Simulation summary

| Compound | Space group | System | Theory | Remark | Result |
|---|---|---|---|---|---|
| monoclinic Al7 In1 N8 | Cm, monoclinic | Cd-for-Al substitution, atomically ordered alloy, substitution at the 2a Wyckoff site, 4 neighbouring N atoms, average site–N distance 1.91 Å | HSE06 | - | nearest-neighbour Cd–N distance, charge state +1 2.12 Å; magnitude of the Cd displacement from its lattice site for defect charge +1 0.10 Å |
| fluorinated monoclinic HfO2(-111), with 18.3 F per nm² | - | O atom (bonded to C, and to Hf of the surface) of intact adsorbed EtCOOH, coverage 0.76 per nm² | HSE06 ΔSCF on r2SCAN+rVV10 geometries | not checked against measurements; the surface is metastable, as it has a lower form; a bond of the surface opens | O 1s core-electron binding-energy shift relative to molecular propanoic acid in the gas phase, O bound to C 1.19 eV |
| otherwise H-covered Si(110) | - | band of the bend of SiH bonded to three Si (4 modes per cell) beside the reacting site before the step PH3(g) → PH2* + H* (at two bonded surface atoms (bare Ge and bare Ge)), 1.3 nm² cell | PBEsol | - | intensity-weighted band center in the harmonic approximation 590 cm^-1 |
| gallium zinc oxide (amorphous, 1 Ga per 1 Zn) | - | Ga atom (neighbours O at 1.81, 1.89 and 1.90 Å; H at 1.62 Å; nearest metal Zn at 3.05 Å; 1.62 Å from the defect) at an O vacancy holding one H (charge +1; as H on metal; the missing O was bonded to 2 Ga and 1 Zn; nearest metals Ga at 1.8 Å, Zn at 2.1 Å, Ga at 2.8 Å, Zn at 2.9 Å and Ga at 3.2 Å) | r2SCAN | such values missed their lab check; a learned potential made the glass | ⁷¹Ga C_Q 14.7 MHz; electric field gradient asymmetry parameter 0.72 |
| a single W adatom on Al(111) with Mg in a quarter of its top layer | - | - | PBEsol | the same calculation in r2SCAN+rVV10 missed its lab check on metal adatoms; the adatom is metastable, as it's lower once it enters or rearranges the surface; functionals disagree on its spin; the added element's arrangement is assumed | adatom adsorption energy E_ads (gas-phase atom as zero, negative if bound) -4.976 eV |
| CH₃ on CoSi₂(111) with Si termination and an Co precoverage of 5.4 per nm² | - | cell cross-section 1.12 nm^2 | rev-vdW-DF2 | this method missed its lab check on clean surfaces; the program warned about an electronic state | adsorption energy (negative values indicate binding) -2.15 eV; adsorption energy difference from the bare surface (positive if weaker) 0.20 eV |
| reaction (Cp)* → cyclo[CCHCHCHCH]* + H* on Al-terminated RuAl(100) precovered with 3.7 I per nm² | - | cell cross-section 1.07 nm^2 | RPBE//rev-vdW-DF2 | not checked against measurements | reaction energy for separately adsorbed reactants and products 0.72 eV |
| the reaction 4 TiCpCl3(g) + 30 H2(g) → Ti(s) + 3 TiCl4(g) + 20 CH4(g) | - | - | ωB97M-V with measured sublimation enthalpies | this method missed its lab check | ΔH(298 K) of reaction -17.22 eV |